Calculated properties

According to DFT-r2SCAN, monoclinic Ba3CuO9Ru2 (space group C2/m, #12) has a magnetic transition temperature (MFA) of 391 K. According to DFT-r2SCAN, the 197Au Mössbauer spectrum of ScRhAuZn (space group I-4m2) has an electric quadrupole splitting at the gold nucleus of 1.55 mm/s, a Vzz at the Au nucleus of 14.6 ×10²¹ V/m² and a gold electric field gradient (EFG) asymmetry parameter of 0.00. At the r2SCAN + SOC level, tetragonal AlAu2Mn (space group P4/mmm, #123) shows a magnetic anisotropy energy density of 0.85 MJ/m³ and a magnetic anisotropy energy (MAE) of 0.34 meV per magnetic atom. According to DFT-r2SCAN, Mg5Au2In4 (space group Pbam) has a Vzz at the Au nucleus of -10.4 ×10²¹ V/m², a gold electric field gradient (EFG) asymmetry parameter of 0.94, an unsigned quadrupole coupling constant (QCC) of Au of 137 MHz and a highest pure quadrupole resonance frequency of gold of 78.0 MHz.